short-circuited metal-insulator-metal stack (metal: Mo(110), insulator: wurtzite Al$_{0.67}$Sc$_{0.33}$N(0001)), 8 cation planes thick, ordered alloy with zigzag chains of the rarer cation, bcc Mo strained to fit the film, single domain, with Ti in place of the metal of the electrode's first plane at its top interface, at the top electrode | PBEsol on r2SCAN+rVV10 geometries (remark: the same calculation in r2SCAN+rVV10 missed its lab check; an interface reacted; includes any change in the interface's bonding) | change in the electron barrier on polarization switching (pointing away from the electrode minus toward it) -0.29 eV
low-cristobalite SiO$_{2}$(101) (single-silanol coverage: 4.9 nm⁻²), band of the bend of OH bonded to Ru and Si (one mode per cell) at the reacting site before the step O-Ru(C5H5)* + H2O → O-Ru(OH)* + CpH (earlier: RuCp2 binds at O-H and loses Cp as CpH), 1.6 nm² cell | r2SCAN+rVV10 (remark: not checked against measurements) | infrared intensity (per cell, field normal to the surface) 4.7 km/mol
CdTe (F-43m) with Cu on 3.12% of the Cd sites (4.5×10²⁰ cm⁻³), periodic array of neutral dopants, at the undoped r2SCAN+rVV10 lattice, no spin-orbit coupling | TASK on r2SCAN geometries (remark: the same calculation in HSE06 missed its lab check) | rise of the absorption edge (undoped host with as many holes in rigid bands) 0.241 eV | optical effective mass (undoped host with as many holes in rigid bands) 0.619 m_e | unscreened plasma energy (undoped host with as many holes in rigid bands) 1.00 eV
nickel monoaluminide (space group Pm$\bar{3}$m), boron atoms randomly occupying aluminum lattice sites, 6.1 per 100 lattice sites, or 12% of the Al sites | r2SCAN on PBEsol geometries (remark: many defects may have changed form on relaxing) | rough share of the projected density of states at the Fermi level (on Ni) 90 % | rough share of the projected density of states at the Fermi level (on Al) 8 % | rough share of the projected density of states at the Fermi level (on B) 2 %
amorphous oxide of Ga and Zn in the atomic ratio 2:1, O atom (of a hydroxyl; neighbours Ga at 1.90 Å (which has 4 O), Zn at 2.11 Å (5 O), Zn at 2.14 Å (5 O); H at 1.000 Å; 1.0 Å from the defect) at interstitial H (charge +1; as a hydroxyl; nearest metals Ga at 2.3 Å, Zn at 2.4 Å, Ga at 2.5 Å, Ga at 2.5 Å and Zn at 2.6 Å), 1 eV broadening, energy scale calibrated to ZnO's measured peak | LAK with a full core hole on r2SCAN geometries (remark: not checked against measurements; a learned potential made the glass) | peak cross-section of the O K-edge absorption (1st of 2 peaks) 1.06 Mb | peak cross-section of the O K-edge absorption (2nd of 2 peaks) 1.69 Mb
the gas-phase abstraction Ni(Me-amd)2 + OH → Ni(CH3NC(CH2)NCH3)(Me-amd) + H2O, Me-amd: N,N'-dimethylacetamidinate | PW6B95-D3(BJ)//ωB97X-D3(BJ) (remark: the same calculation in ωB97M-V missed its lab check on activation energies) | activation enthalpy at 298 K (from separated reactants, doublet path) -68.0 kJ/mol
aluminum arsenide (space group F$\bar{4}$3m), in shear on (001) along [110], other stresses relaxed | DFT (r2SCAN) | strain normal to the plane (at 1.4% shear strain) 0.0 % | strain normal to the plane (at 3.5% shear strain) 0.1 % | strain normal to the plane (at 7% shear strain) 0.5 % | strain normal to the plane (at 10.5% shear strain) 1.0 % | strain normal to the plane (at 14% shear strain) 1.7 % | strain normal to the plane (at 17.5% shear strain) 2.5 %
single Ni adatom on F-terminated Si(111) (one F per surface Si atom) | r2SCAN+rVV10 (remark: this method missed its lab check on barriers; it lies within the top layers, so is no ordinary adatom; the saddle lies beneath the surface; an idealized termination) | hopping diffusion barrier in the easiest direction 0.240 eV
In-Ga-Zn oxide (amorphous, 10:1:1 metal atomic ratio), O atom (bonded to 3 In and 1 Zn; 2.71 Å from the defect) at an O vacancy holding one H (charge -1; as H on metal; the missing O was bonded to 4 In; nearest metals In at 1.7 Å, In at 1.9 Å, In at 2.6 Å, In at 2.6 Å and In at 4.0 Å) | DFT (r2SCAN) (remark: not checked against measurements; a learned potential made the glass; it may ionize in a larger cell; metals trap two of the electrons, and in HSE06 such forms are almost never as stable as charge +1; without the cell's charged background, about 0.2 eV higher per unit of positive charge; with the core hole its sign may differ) | initial-state O 1s binding-energy shift (relative to its element's mean in the defect-free film) 0.39 eV | initial-state O 1s binding-energy shift (relative to the same atom without the defect) -0.17 eV
substrate-free HfO$_{2}$ film 10 cation layers thick, cut parallel to the (112) plane of the tetragonal P42/nmc crystal, indexed on a 3.6 × 3.6 × 5.2 Å cell, bare | one-shot HSE06 on r2SCAN+rVV10 orbitals and geometries (remark: not checked against measurements; it may have no barrier to the lower form; only metastable) | surface energy (mean of both faces) 1.55 J/m2 | energy relative to the bulk monoclinic (P21/c) phase 506.3 meV per cation
In-Ga-Zn oxide (amorphous, 5:1:6 metal atomic ratio), O atom (bonded to 1 In and 3 Zn; 3.26 Å from the defect) at interstitial H (charge -1; as H on metal; nearest metals Zn at 1.6 Å, In at 2.6 Å, Zn at 2.7 Å, Ga at 3.1 Å and Zn at 3.1 Å) | HSE06 on r2SCAN geometries (remark: such values missed their lab check; a learned potential made the glass; usually not the lowest form at this charge; includes a lasting rearrangement of the glass) | quadrupole coupling C_Q of ¹⁷O 2.99 MHz
In-Ga-Zn oxide (amorphous, 2:1:3 metal atomic ratio), O atom (bonded to 2 In and 1 Zn; 3.24 Å from the defect) at interstitial H (charge -1; as H on metal; nearest metals Zn at 1.7 Å, In at 1.8 Å, Zn at 2.7 Å, Zn at 2.8 Å and Zn at 3.0 Å) | DFT (r2SCAN) (remark: such values missed their lab check; a learned potential made the glass; usually not the lowest form at this charge; includes a lasting rearrangement of the glass) | quadrupole coupling C_Q of ¹⁷O 4.54 MHz | field-gradient asymmetry η 0.49
fluorinated bixbyite Y2O3(111), with 3.1 F per nm², ligand transfer F* + SiHCl(CH3)2 → Cl* + SiHF(CH3)2, which hands Cl to a top Y atom (originally bonded to 3 O and 3 F), 1.94 nm² cell | r2SCAN+rVV10 (remark: not checked against measurements; the reagent may bind far more strongly at the surface's O) | adsorption energy before reaction (negative if bound) -0.66 eV
(La, V)-codoped t-HfO$_{2}$ (P42/nmc) with dopants on 3.12% and 3.12% of cation sites, respectively, stress-free, one quasi-random Hf30LaVO64 cell | DFT (r2SCAN) (remark: the same calculation in r2SCAN+rVV10 missed its lab check; the tetragonal cell is distorted, and is tetragonal only on average) | energy relative to the polar Pca21 phase 26.1 meV per formula unit
monoclinic zirconium dioxide (space group P2$_{1}$/c), gold atom occupying a zirconium lattice site, net spin 0 μB at charge +1 and 1 μB at charge 0 | DFT (r2SCAN) (remark: one charge is never the lowest (negative U); the carrier changes its orbital on the way; one vibration describes it poorly; from an extrapolated curve; such barriers missed their lab check, and real ones can be far lower) | classical capture barrier from the configuration-coordinate curves (electron capture at charge +1) 0.00 eV | Marcus capture barrier (electron capture at charge +1) 0.00 eV
anatase titanium dioxide (space group I4$_{1}$/amd), chromium atom occupying a titanium lattice site, net spin 2 μB at charge 0 and 3 μB at charge -1 | HISS (remark: the carrier changes its orbital on the way; the host also self-traps holes; from an extrapolated curve; such barriers missed their lab check, and real ones can be far lower) | classical capture barrier from the configuration-coordinate curves (hole capture at charge -1) 0.15 eV
P3̅m1 HfS$_{2}$ with Nb at 3.1×10²⁰ cm⁻³ on 2.08% of Hf sites, bulk layered crystal, periodic array of neutral dopants, at the undoped r2SCAN+rVV10 lattice, site symmetry 2/m, no spin-orbit coupling | r2SCAN on r2SCAN+rVV10 geometries (remark: not checked against measurements; another form is close in energy, and other methods may prefer it; other states lie between the host-like edges) | calculated change in the band gap on doping (between the host-like band edges) -0.010 eV
CFO on Ir(100) | rev-vdW-DF2 | net Bader charge on the adsorbate -0.37 e | work function change on adsorption (one adsorbate per 1.19 nm²) 0.10 eV | highest harmonic wavenumber of the adsorbate 1409 cm-1
inward diffusion of F at the Si/Ti-terminated TiSi(210) surface, axes b < c < a, 1.0 F atoms/nm², from its most stable site up to 2.15 Å deep to that 2.15 to 4.3 Å deep | BEEF-vdW on rescaled rev-vdW-DF2 geometries (remark: not checked against measurements; a host atom moved far off its site; the saddle leads to a state with a displaced host atom) | overall barrier (without zero-point energy) 1.12 eV
vacuum-separated ZrO$_{2}$ (111) slab containing 6 cation planes and constructed from the non-centrosymmetric orthorhombic structure (space group Pca2_1), polar axis c, with 1 × (OH⁻ added on the positive face and H⁺ added on the negative face), doped with 1 Sr for Zr and 1 O vacancy per 46 Å² cell, dopants in the middle layers | PBEsol on r2SCAN+rVV10 geometries (remark: not checked against measurements; the doped film is only metastable; sensitive to the arrangement of H; its sign can depend on which middle layer the dopants took) | change on doping in the vacuum-level step (polarization's positive face minus polarization's negative face) 0.10 eV
a bilayer of ZrSSe (S-Zr-Se from the bottom) on ZrS2 in AbC CaB stacking, sites lettered from the bottom, anions in capitals, strained to a common lattice | optB86b-vdW (remark: not checked against measurements) | electrostatic potential step (vacuum above minus below) -13.7 mV
bare Ru(0001), C atom (bonded to 2 H, O and C; one of 4 alike) of intact adsorbed Hf(OEt)4, coverage 0.63 per nm² | r2SCAN+rVV10 | bond length C-H 1.10 Å | bond length C-O 1.42 Å | bond length C-C 1.51 Å | height above the adsorbate-free surface's top heavy atom 3.1 Å
amorphous In-Zn oxide (In:Zn = 1:2), In atom (bonded to 3 O and 2 H; to 5 O without the defect; 1.82 Å from the defect) at an O vacancy with two H 4.3 Å away (charge 0; as two H on metals; the missing O was bonded to 4 In; the metals nearest to the vacant site are In at 2.2 Å, In at 2.7 Å, In at 2.7 Å, In at 2.9 Å and Zn at 3.0 Å) | LAK on r2SCAN geometries (remark: such values missed their lab check, which had only other elements; a learned potential made the glass; includes a lasting rearrangement of the glass) | quadrupole coupling C_Q of ¹¹⁵In -207 MHz
Ge-terminated Si(001)-2×1, otherwise clean, reaction SiHCl* → SiH* + Cl* (decomposition of an adsorbed fragment; the group's Cl moves to a surface Ge atom that is two bonds from its site) bridging the two atoms of one dimer (Ge and Ge), 2.36 nm² cell | r2SCAN+rVV10 (remark: not checked against measurements; other bonds change too) | reaction energy 0.55 eV
the reaction Mo((CH3)3CN)2(CH3NCH2)(N(CH3)2)* → Mo((CH3)3CN)2(N(CH3)2)* + CH3NCH2* on Si-terminated Mo5Si3(110) | harmonic transition-state theory on rev-vdW-DF2 (remark: this method missed its lab check on barriers; the barrier may be too low, as DFT didn't follow the whole path) | log10 of the forward rate constant in s⁻¹ (200 °C) 10.3 | log10 of the forward rate constant in s⁻¹ (300 °C) 10.7 | log10 of the forward rate constant in s⁻¹ (400 °C) 11.0 | log10 of the backward rate constant in s⁻¹ (300 °C, per site at unit coverages) -3.2
lone Ru adatom on biaxially stretched single-layer WSe$_{2}$ (1.5% tensile strain) | DFT-PBEsol (remark: the same calculation in r2SCAN+rVV10 missed its lab check on barriers) | hopping diffusion barrier in the easiest direction 1.277 eV
HZO (space group Pc), magnesium atom occupying a hafnium lattice site next to a nitrogen atom occupying an oxygen lattice site, polar orthorhombic phase, Hf and Zr in alternate (001) planes, charge +2, spin 1/2, on the O site with 2 Hf and 1 Zr at a mean 2.11 Å, about C1 symmetry, nucleus: Zr with 7 O at 2.09 to 2.29 Å, 3.02 Å from the atom with the most spin | hybrid DFT (HSE06) (remark: the isotropic part lacks core polarization) | axial ⁹¹Zr hyperfine coupling b (A∥ = a + 2b) -3.31 MHz
CdMg$_{3}$Te$_{4}$ (space group P$\bar{4}$3m), antimony atom occupying a magnesium lattice site, an ordered alloy, with the pure elements as reservoirs | hybrid DFT (HSE06) (remark: not checked against measurements) | formation energy with Fermi level in mid gap 3.20 eV | most stable charge with Fermi level in mid gap 1 e | formation energy with Fermi level at valence band top (charge +2) 1.54 eV | formation energy with Fermi level at valence band top (charge +1) 1.83 eV | formation energy with Fermi level at valence band top (charge 0) 3.56 eV | formation energy with Fermi level at valence band top (charge -1) 5.75 eV
interstitial H near the interface of Al2O3 on In0.5Ga0.5As(110), 0.1 Å into the amorphous Al2O3 from interface 2, the lower (110) face of In0.5Ga0.5As against Al2O3, bonded to 1 As at charge +1, bonded to 1 As at charge -1 | hybrid DFT (HSE06) (remark: one site in one model; one charge is only metastable; not converged with the cell's size; this method missed its lab check; includes rebonding) | mass-weighted displacement ΔQ between the charge states (0/-1) 18.8 amu^½ Å
2H-WS2 (space group P63/mmc), Mo on W's site next to interstitial H, 2H polytype, at the measured lattice, charge -1, atom: S with 1 H at 1.45 Å, 2 W at 2.42 to 2.43 Å and 1 Mo at 2.73 Å, 1.4 Å from the defect | DFT (r2SCAN) | Bader charge of S (ground state) -0.48 e | change in the Bader charge of S (from the perfect crystal) 0.20 e
In-Ga-Zn oxide (amorphous, 1:1:2 metal atomic ratio), Zn atom (bonded to 4 O; 2.92 Å from the defect) at two interstitial H from a split H2 (charge 0; as one H on metal and a hydroxyl; the metals nearest to either H are Zn at 1.6 Å, Zn at 2.5 Å, In at 2.6 Å, In at 2.6 Å and In at 2.8 Å) | DFT (r2SCAN) (remark: not checked against measurements; a learned potential made the glass; with the core hole its sign may differ) | initial-state Zn 1s binding-energy shift (relative to its element's mean in the defect-free film) -0.01 eV | initial-state Zn 1s binding-energy shift (relative to the same atom without the defect) -0.04 eV
gallium arsenide, sulfur atom occupying an arsenic lattice site next to hydrogen in an interstitial position, in its lowest form at each charge | DD-r2SCAN | lowest principal value of the elastic dipole (positive if it expands the crystal) (charge 0) 0.4 eV | middle principal value of the elastic dipole (positive if it expands the crystal) (charge 0) 0.4 eV | highest principal value of the elastic dipole (positive if it expands the crystal) (charge 0) 3.7 eV